First-principles data

CdZnTe2 in P-4m2, -1% uniaxial strain along [100]; bond-order (force field); volume 30.5 Å³/atom
rock-salt LiBr in Fm-3m; RPBE; shear modulus (Hill average) 12.75 GPa; Young's modulus (Hill average) 32.22 GPa; elastic constant C11 32.67 GPa; elastic constant C12 17.76 GPa; elastic constant C44 18.26 GPa; vs observed: shear modulus = 14.7 GPa (rock salt, 300 K, Hill average of single-crystal elastic constants, ultrasonic pulse), Young's modulus = 37.67 GPa (NaCl structure, polycrystal, 298 K, Voigt-Reuss-Hill average of single-crystal constants, from single-crystal elastic constants), C11 = 39.4 GPa (single crystal, 298 K), C12 = 18.8 GPa (rock salt, single crystal), C44 = 19.1 GPa (rock salt, single crystal)
Sr₄FeNbO₈ in Cmmm; PBE+U; largest spin moment on one atom 4.290 μB
LaYO₃ in P3̄m1, -0.8% biaxial strain in the (0001) plane; LDA; strain normal to the (0001) plane 0.987 %
Ta₃Ir₃Ge₂Si in P6̄; LDA (VWN); density of states at the Fermi level 0.897 states/eV per atom
Zn₂As₂O₇ in C2/m, -1% uniaxial strain along [010]; r2SCAN; hole mass (harmonic mean over directions) 1.562 m_e; energy relative to the unstrained cell 0.422 meV/atom; uniaxial stress, positive in tension -1.051 GPa
FeCoPdAu in Pmmm, +3% shear strain between [001] and [100]; PBEsol; net moment 1.27 μB/atom
TiZr₂O₆ in Immm; SevenNet-l3i5 (machine-learned potential); energy of formation -3.08 eV/atom